r2SCAN predicts that tetragonal Mg4Pt3H4 (space group I4/mmm) has a G-modulus of 40 GPa and an E-modulus of 107 GPa.
r2SCAN gives a (103)-oriented α-MoSi2 surface (space group I4/mmm) a surface energy of 2.42 J m-2.
Boltzmann equation in r²SCAN predicts that rhombohedral Be2ScTaO6 (space group R-3) (temperature: 300) has a directionally averaged lattice thermal conductivity κ_L at 300 K from the r2SCAN phonon BTE of 12.61 W/mK, a smallest principal value of the lattice thermal conductivity tensor at 300 K from the Boltzmann transport equation with r²SCAN of 11.03 W/mK, a κ_L,max/κ_L,min at 300 K (r2SCAN, BTE) of 1.22, a mean ratio of phonon line width to phonon frequency at 300 K (DFT-BTE, r2SCAN) of 1.26 % and a proportion of κ_L due to wave-like phonon tunnelling at 300 K (Boltzmann equation, r2SCAN) of 2.99 %.
r²SCAN+rVV10, from the optical spectrum gives Mg2Pd2GeTe (space group P-4m2) a free-carrier plasma frequency ω_p of 4.93 eV.
r²SCAN+rVV10 predicts that RuAsSe (space group Pc) has a bulk modulus K of 152 GPa.
r2SCAN gives a (210)-oriented rocksalt InN surface a surface energy of 1.36 J m-2.
HSE06 predicts that orthorhombic Hg(NH2)Br (space group Pmma) has a computed smallest direct gap of 3.53 eV.
r²SCAN+D4 predicts that monoclinic GeS (space group C2/m) has a G-modulus of 19 GPa and an E-modulus of 46 GPa.
linear response in r²SCAN gives InMo2Se4 (space group R-3m) (spin-orbit: if heavy) a dimensionless e-ph coupling constant of 0.85.
r²SCAN+rVV10 predicts that monoclinic Cd2SiTe2Se2 (space group C2) has a bulk modulus K of 35 GPa.
r2SCAN gives Li3CaSi8 (space group P-3m1) a theoretical density of 2.02 g/cm3, an energy relative to competing phases of 165 meV per atom, an atomisation energy per atom of 3.73 eV atom⁻¹ and an electronic DOS g(E_F) of 0.39 per eV per atom.
r2SCAN gives tetragonal LiYF4 (space group P4/nbm) a theoretical density of 4.06 g/cm3, an energy relative to competing phases of 17 meV per atom and an atomisation energy per atom of 5.58 eV atom⁻¹. Measurements on LiYF4 (scheelite, I41/a) find a density of 3.99 g/cm³ (300 K).
HSE06 gives TiNbVO6 (space group Pc) a computed smallest direct gap of 2.28 eV.
r2SCAN gives YScO2(O2) (space group Cm) a volume of 11.7 Å3/atom.
r2SCAN predicts that TiNb4MoSn2 (space group Pm) has a volume of 18.1 Å3/atom.
r²SCAN+U gives NaCuO2 (space group Cmcm) (temperature: 300) a lattice thermal conductivity along the most conductive direction at 300 K (BTE, r2SCAN+U) of 16.36 W/mK, an average lattice thermal conductivity of the isotopically pure crystal at 300 K (BTE, r2SCAN+U) of 8.26 W/mK, a four-phonon contribution to the total scattering rate of heat-carrying phonons at 300 K (BTE, r2SCAN+U) of 15.5 %, a phonon mean free path at 50% cumulative lattice thermal conductivity at 300 K (BTE, r2SCAN+U) of 9.2 nm, a κ_L along a at 300 K (BTE, r2SCAN+U) of 3.64 W/mK and a r2SCAN+U phonon thermal conductivity in the b direction at 300 K from the Boltzmann transport equation of 4.57 W/mK.
r²SCAN+rVV10 predicts that trigonal GaAsHBr (space group P3m1) has a volume of 22.5 Å3/atom.
PBEsol gives RbK3O (space group Pmma) a volume of 52.8 Å3/atom.
r2SCAN predicts that orthorhombic Y4PtS2 (space group Cmcm) has a width of the photon-energy range with indefinite permittivity of 0.00 eV, a CIELAB chroma of 10, a CIELAB lightness of 67, an a* of 4, a colour coordinate b* of 9 and a minimum plasma energy over polarizations of 1.53 eV.
r2SCAN predicts that Sc2Mg3Ti2B12N (space group R3m) has a bulk modulus K of 188 GPa.
r²SCAN+rVV10 predicts that monoclinic Sc4Te4Se (space group C2/m) has a computed VBM–CBM gap of 0.00 eV.
r²SCAN with the gap of HSE06, with independent particles predicts that triclinic Bi3Mg2Ta3O14 (space group P1) has a film extinction coefficient at 193 nm of 1.47 and a film refractive index at 193 nm of 2.70.
r²SCAN+rVV10 gives a (101)-oriented tetragonal ClF surface (space group I4mm) (remark: perhaps lowered by a distortion) a surface energy of 0.15 J m-2.
r2SCAN gives monoclinic Pb2In2S5 (space group C2/m) a magnetic moment per atom of 0.00 Bohr magnetons per atom.
r2SCAN gives rhombohedral Pb4GeTe5 (space group R3m) a magnetic moment per atom of 0.00 Bohr magnetons per atom.
r2SCAN gives YTc2 (space group C2/c) a bulk modulus K of 157 GPa.
Boltzmann equation in r²SCAN+U predicts that monoclinic LiCuO2 (space group P21/c) has a wave-like tunneling fraction of the lattice thermal conductivity at 300 K from the Boltzmann transport equation with r2SCAN+U of 10.63 %, a maximum-to-minimum directional phonon thermal conductivity ratio at 300 K from r²SCAN+U of 1.8, a lattice thermal conductivity along the least conductive direction at 300 K (r2SCAN+U) of 3.32 W/mK, an average frequency-normalised phonon broadening at 300 K at the r2SCAN+U level of 3.9 % and a directionally averaged κ_L at 300 K (BTE, r2SCAN+U) of 4.37 W/mK.
r2SCAN gives rhombohedral PdBe2 (space group R-3m) a magnetic moment per atom of 0.00 Bohr magnetons per atom.
HSE06+D3, of the electrons alone, at long wavelengths predicts that AuAlTe2 (space group I-42d) has a linear birefringence of 0.035 and a refractive index of 3.036.
r2SCAN gives tetragonal YTaRu4Ge2 (space group P4/mmm) a volume of 15.3 Å3/atom.
r²SCAN+rVV10 gives tetragonal ZnCo2S3 (space group I-4m2) (temperature: 300) a four-phonon scattering fraction for heat-carrying modes at 300 K from the Boltzmann transport equation with r2SCAN of 18.7 % and a r2SCAN BTE mean free path Λ_50 at 50% thermal conductivity accumulation at 300 K of 374.4 nm.
r2SCAN gives orthorhombic Ra2Pd2Au (space group Cmcm) a magnetic moment per atom of 0.00 Bohr magnetons per atom.